compound, system, functional, remark, electronic reaction energy [eV], reaction free energy with each gas at 1 bar (200 °C) [eV], reaction free energy with each gas at 1 bar (300 °C) [eV], reaction free energy with each gas at 1 bar (400 °C) [eV]
decomposition reaction Mo(CO)6(g) → Mo(s) + 6CO(g), -, RPBE//rev-vdW-DF2, "this method missed its lab check, putting depositions too far uphill", 4.55, 0.79, 0.07, -0.63
reaction Ru(CH2CHCHCH2)(PhEt)(g) + H2(g) → Ru(s) + PhEt(g) + 2 C2H4(g), PhEt: ethylbenzene, RPBE//rev-vdW-DF2, "this method missed its lab check, putting depositions too far uphill", -1.29, -2.24, -2.46, -2.67